Computed values

Formula  Symmetry  Method  Remark  Average electron effective mass [m₀]
Mg4Ca2TeS5  C2/m  GAM  -  0.47
HfSn2SiO8  Cmm2  r²SCAN-L  -  0.34
In2CdCu2Se3S2  Cm  HISS  -  0.14
AlInMgO4  Imma  DFT-PBEsol  -  0.30
BiIn2NaI6  R3  vdW-DF3-opt2  doubtful  0.77
MgZn4Se5  R3m  hybrid DFT (HSE06)  -  0.14
PdSrO3  P6322  DFT (r2SCAN)  doubtful  2.15
InSeS  P21/c  DFT-PBEsol  -  0.42
IrHfLiGe  F-43m  DFT-PBEsol  -  0.40
Ga3BP4  Pmm2  DFT (r2SCAN)  doubtful  0.39
AuKO  I4/mmm  r²SCAN+rVV10  -  0.55
LiRbBr2  P4/nmm  DFT-PBEsol  -  0.35
PtBaS6  P-1  MS2  doubtful  0.93
RbCsSF6  P3m1  DFT (r2SCAN)  doubtful  1.13
CaBaPF  P4/nmm  DFT (r2SCAN)  -  1.08
W4Se3STe4  Cm  SOGGA  doubtful  0.60
GaIn4P3As2  Imm2  DFT (r2SCAN)  -  0.05
CoPS4  C2/m  r²SCAN+rVV10  -  2.09
Al3Sc3P2O6  C2/m  r²SCAN+D3(BJ)-ATM  -  1.87
AlSc4CuTe8  P-42m  DFT-PBEsol  -  0.52
SrBaSbF  P4/nmm  DFT (LDA)  -  1.22
KRbSe6At2  R3  AK13  -  0.81
AlIn3S6  Cm  rVV10  doubtful  0.65
Sn3AsO4F3  R3  DFT (LDA)  -  0.77
AlAgSiTeSe3  P1  TASK  -  0.77
Ag2Al2S2TeSe  P1  DFT (r2SCAN)  -  0.20
Bi2Mg3CaN6  P1  HLE17  -  0.30
B4P2AsSb  P3m1  hybrid DFT (HSE06)  -  0.33
Ga4Br3Cl  Cm  HSE06+D3(BJ)  -  0.20
Rb2SnMg2Te4  C2/m  MS0  doubtful  0.60
SnCs2TeO6  R3  r²SCAN+D3(BJ)  -  0.46
Ga2In2As3Sb  Cmm2  hybrid DFT (HSE06)  -  0.03